Simulation summary

| Crystal | Space group | System | Functional | Remark | Principal ²⁷Al hyperfine coupling of smallest magnitude [MHz] | Intermediate-magnitude principal component of A(²⁷Al) [MHz] | Principal ²⁷Al hyperfine coupling of largest magnitude [MHz] |
|---|---|---|---|---|---|---|---|
| wurtzite aluminum nitride | P63mc | (C_N + C_N) complex, charge -1, spin 1/2, about Cs symmetry, nucleus: Al with 3 N at 1.89 to 1.92 Å and 1 C at 1.92 Å, 1.92 Å from the atom with the most spin, mean of 2 alike | DFT-HSE06 | the isotropic part lacks core polarization | 4.43 | 4.98 | 18.8 |
| sapphire (alumina) | - | Hg_Al, charge +1, spin 1, about C3 symmetry, nucleus: Al with 6 O at 1.82 to 1.97 Å, 2.9 Å from the atom with the most spin, mean of 3 alike | DFT-HSE06 | the isotropic part lacks core polarization | -4.83 | -5.42 | -5.95 |